First-principles data

LiNbTe2 (P63/mmc) was studied in r2SCAN meta-GGA, where its volume equals 23.0 Å³/atom.
Ta2Nb (Cmme) was studied in anisotropic Eliashberg theory in PBEsol, where its superconducting temperature by anisotropic Eliashberg theory equals 10.0 K.
Within r2SCAN, of the electrons alone, at long wavelengths, KBF4 (F-43m) is found to have a birefringence of 0.000 and a refractive index of 1.292. Experimentally, KBF4 (Pnma) has a size of the birefringence of 0.001. Experimentally, KBF4 (avogadrite, Pnma) has a refractive index of 1.3 (at 589 nm).
Sc2Cd6SnC (R-3m) (wavelength: 600, thickness: 10) was studied in DFT (PBEsol), where its least plasma energy over polarisations equals 1.90 eV, its ratio of the second-greatest to the greatest of the three principal plasma energies equals 1, its reflectance at 600 nm equals 87 %, its plasmonic quality −ε1/ε2 at 600 nm equals 2.17, its lightness L* equals 94 and its redness a* equals 0.00.
Within r2SCAN meta-GGA, CaLa3Bi3Te (Pm-3m) (no spin) is found to have a volume of 36.0 Å³/atom.
Ni2SbTe (P-6m2, no. 187) was studied in DFT (PBEsol), where its phonon-limited resistivity at 300 K along the best direction equals 12.95 μΩ cm, its ratio of the highest to the lowest resistivity by direction equals 1.21, its phonon-limited resistivity at 77 K by Ziman's formula equals 2.37 μΩ cm, its rise of the phonon-limited resistivity with temperature at 300 K equals 0.35 % per K, its Drude lifetime of the electrons at 300 K equals 11.5 fs and its plasma energy in PBEsol equals 5.56 eV.
Within isotropic Eliashberg theory in r2SCAN, beta-MoB2 (R-3m) is found to have a superconducting temperature by isotropic Eliashberg theory of 0.6 K.
Within r2SCAN, of the electrons alone, at long wavelengths, rhombohedral antimony(III) iodide is found to have a birefringence of 0.358 and a refractive index of 2.605. In experiments on SbI3 (R-3), the size of the birefringence is 0.46 (single crystal, at 700 nm, 295 K, uniaxial negative) and the refractive index is 2.78 (at 589 nm, 298 K).
Within r2SCAN+rVV10, AlLu2Tc (Fm-3m, no. 225) is found to have a density of 9.94 g/cm³, an energy above competing phases of 103 meV/atom, a cohesive energy of 5.17 eV/atom and a states at Fermi level of 0.46 per eV per atom.
N3TiV (Cc, no. 9) was studied in r2SCAN meta-GGA, where its magnetic moment equals 0.00 μB/atom.
BaMg4N4Sr (P-3m1, no. 164) (temperature: 300) was studied in Boltzmann equation in PET-OMAD (on a structure that the potential relaxed and DFT didn't), where its free path beyond which half of the heat is carried at 300 K by the Boltzmann equation in a learned potential equals 11.0 nm.
ErISe (Pmmn, no. 59) was studied in vdW-DF-cx, where its formation energy equals -1.67 eV/atom.
LiSrBrCl2 (P63/mmc) was studied in r2SCAN meta-GGA, where its formation energy equals -2.38 eV/atom.
Within HSE06 hybrid DFT, Ag3BiO3 (I4_1, no. 80) is found to have a calculated least direct gap of 2.66 eV.
Within GW (G0W0 from r2SCAN), Ga3AlSe4 (P3m1) (start: r²SCAN) is found to have a calculated band gap of 2.24 eV.
Au4BaMg2 (I4/mmm, no. 139) was studied in DFT (PBEsol), where its mean linear thermal expansion at 300 K in the full quasi-harmonic approximation by PBEsol equals 25.7 10⁻⁶/K, its share of the other modes' expansion at 300 K that stiffening modes cancel, by PBEsol equals 0.0 % and its mismatch with 21 × 10⁻⁶/K of the mean linear thermal expansion at 300 K by PBEsol equals 0.2 10⁻⁶/K.
Within r2SCAN meta-GGA, ZnHfF6 (C2/m) is found to have an electronic permittivity of 2.14, a lowest optical vibration at Γ of -24 cm⁻¹ and a highest vibration at Γ, with the longitudinal shift of 663 cm⁻¹.
AgHgI6Sb (R3, no. 146) was studied in r2SCAN+rVV10, where its density equals 6.04 g/cm³, its energy above competing phases equals 13 meV/atom and its cohesive energy equals 2.03 eV/atom.
Dy2OS2 (Pnma, no. 62) (temperature: 300) was studied in r2SCAN meta-GGA, where its lattice thermal conductivity in its best direction at 300 K by the Boltzmann equation in r2SCAN equals 6.99 W/(m K), its mean lattice thermal conductivity with one isotope of each element at 300 K by the Boltzmann equation in r2SCAN equals 4.38 W/(m K), its share of the heat-carrying phonons' scattering that is by four-phonon collisions at 300 K by the Boltzmann equation in r2SCAN equals 5 % and its free path beyond which half of the heat is carried at 300 K by the Boltzmann equation in r2SCAN equals 44.3 nm.
Within r2SCAN meta-GGA, LuCd3 (Cmcm) is found to have a resistivity at 300 K of 14.3 μΩ cm.
Within the Bethe-Salpeter equation (on r2SCAN's bands), As2H3LiO7 (C2/m, no. 12) is found to have a total oscillator strength of the first bright exciton of 0.73 per nm³, a height of the lowest singlet exciton above the lowest triplet of 311.9 meV, a best-polarised oscillator strength of the first bright exciton of 2.2 per nm³, a binding energy of the lowest singlet exciton by the Bethe-Salpeter equation of 1.408 eV, a height of the first bright exciton above the lowest singlet of 257 meV and a separation of the lowest singlet from the first that isn't dark of 257 meV.
BaAuP (P63/mmc) was studied in r2SCAN+rVV10, where its magnetic moment equals 0.00 μB/atom.
Within r2SCAN+rVV10, Al4Ge2LaPt (R-3m, no. 166) is found to have a spin polarisation of the current, negative for the minority spin of 0.0 %, a root-mean-square Fermi velocity of 7.04 10⁵ m/s, a lowest plasma frequency of any direction of 2.37 eV, a resistivity times mean free path of 31.0 10⁻¹⁶ Ω m², a resistivity times mean free path, along the best axis of 24.6 10⁻¹⁶ Ω m² and a resistivity times mean free path, along the worst axis of 64.5 10⁻¹⁶ Ω m².
KW2O6 (Fm-3m) was studied in r2SCAN meta-GGA, where its magnetic moment equals 0.00 μB/atom.